First-principles data

ZrTaSeTe$_3$ [P3m1], (0001) plane strained biaxially by +0.5% by r²SCAN+D3(BJ) => lattice constant a 3.805 Å, lattice constant c 13.27 Å, density 7.325 g/cm³, mean distance to the nearest neighbour 2.777 Å, shortest distance from Zr to its first shell of neighbours 2.673 Å, longest distance from Zr to its first shell of neighbours 2.894 Å
ZnLi2GeS2Se2 [C2, no. 5] by r²SCAN => formation energy -0.96 eV per atom
Sc$_3$InGaN$_5$ [Imm2] by SevenNet-0+D3(BJ) (machine-learned potential) => formation energy -1.27 eV per atom
CuV2Te4 [C2/m] by PBEsol => formation energy -0.23 eV per atom
TiV$_6$Ga [Amm2] by r²SCAN => density 6.347 g/cm³, mean distance to the nearest neighbour 2.547 Å, lattice constant a 3.067 Å, lattice constant b 8.392 Å, lattice constant c 8.604 Å, mean distance from the V site to its 14 nearest neighbours 2.785 Å
Li$_2$SnSe$_3$ [Imm2] by HSE06 => formation energy -0.93 eV per atom
InZrF$_5$ [Imm2] by vdW-DF (remark: doubtful) => electron effective mass 2.71 electron masses
Cd2Hg2SSe3 [P3m1] by M05-2X => calculated smallest direct gap 2.961 eV
V$_2$WMo [Fm-3m], under 3 GPa pressure by HSE06 => calculated band gap 0.00 eV
MgLu$_2$HfO$_6$ [R-3] by r²SCAN => elastic constant C33 144.9 GPa, elastic constant C44 51.96 GPa, Poisson's ratio (Hill average) 0.249, longitudinal speed of sound in a polycrystal 5.157 km/s, transverse speed of sound in a polycrystal 2.982 km/s, elastic Debye temperature 425.9 K
CaSn2Se3 [P-3m1] by HSE06 => calculated smallest direct gap 0.701 eV
CaN$_2$Cl$_2$ [C2/m] by r²SCAN+D3(BJ) => volume 25.6 Å³ per atom
CdHg$_5$S$_4$Te$_2$ [P3m1] by Stillinger-Weber (force field) => volume 27.5 Å³ per atom
Sc$_3$In$_2$GaN$_6$ [P3m1], shear strain of +1.12% between the [1-100] and [0001] directions by LC-ωPBE => calculated smallest direct gap 7.296 eV
Ba4SeS2Te [Pmmm] by PBEsol => longitudinal speed of sound in a polycrystal 3.811 km/s, transverse speed of sound in a polycrystal 2.163 km/s, elastic Debye temperature 218.4 K
NiAl (nickel monoaluminide) [Pmmn] by MS-PBEl (remark: doubtful: it includes the strain energy of another functional's geometry) => formation energy -0.62 eV per atom; vs experimental value: NiAl (B2, Pm-3m): formation enthalpy -120 kJ/mol
V4CrFe [P4/mmm] by SCAN+rVV10 => density of states within about 0.2 eV of the Fermi level 0.599 states/eV per atom
RuPt [P4/mmm], shear strain of +3.6% between the [100] and [001] directions by r²SCAN => density of states within about 0.2 eV of the Fermi level 1.332 states/eV per atom, mean Fermi velocity 4.859 10⁵ m/s, energy relative to the unstrained cell 12.73 meV/atom, shear stress 7.669 GPa
Ag$_4$C$_2$SO$_5$ [Pm] by HSE06 (remark: doubtful: it includes the strain energy of another functional's geometry) => energy of mixing from Ag2CO3 and Ag2CS3 in the P21/m structure -1.430 meV/atom
Hf3B4 [Immm] by LDA => density of states within about 0.2 eV of the Fermi level 0.404 states/eV per atom
Ca$_2$GeTe$_2$F$_2$ [P-4m2] by PBEsol => volume 22.9 Å³ per atom
InGa$_2$AsSb$_2$ [P3m1], (10-10) plane strained biaxially by -1.5% by MACE-MPA-0 (machine-learned potential) (remark: without LO-TO splitting) => highest zone-center phonon 214 cm⁻¹
GaSb$_3$Se$_4$Te$_2$ [R3m] by LDA (remark: doubtful: it includes the strain energy of another functional's geometry) => formation energy -0.19 eV per atom
TaGeSi [Fdd2] by HSE06 => formation energy -0.34 eV per atom
AgIn3Sb2Te2 [P-4m2], +2% biaxial strain in the (001) plane by PBEsol => lowest optical phonon at the zone centre (negative if imaginary) 29.04 cm⁻¹
InB$_3$N$_4$ [P-43m] by GFN1-xTB (tight binding) => calculated smallest direct gap 3.892 eV
Ca$_2$La$_4$Sn$_2$AsN [I4/mmm] by HISS => density of states within about 0.2 eV of the Fermi level 0.438 states/eV per atom
Ir6Cu3MgZn2 [Cmm2] by vdW-DF-cx (remark: doubtful: it includes the strain energy of another functional's geometry) => energy of mixing from Ir2CuZn and Ir2CuMg in the P4mm structure -6.909 meV/atom
SrK$_2$SiS$_3$Se [P1] by HSE06 => calculated band gap 3.80 eV
α-PbBiVO$_5$, [001] axis strained uniaxially by -1% by r²SCAN => calculated smallest direct gap 3.112 eV
Pb$_6$S$_3$Se$_2$Te [P3m1] by r²SCAN => formation energy -0.52 eV per atom
Co4Ga3Ge [P4/mmm], -0.5% uniaxial strain along [110] by r²SCAN => lowest optical phonon at the zone centre (negative if imaginary) 69.69 cm⁻¹